Computed values

When GeNS (space group Pbcn) is calculated with DFT-r2SCAN, the heat of formation is -0.09 eV per atom.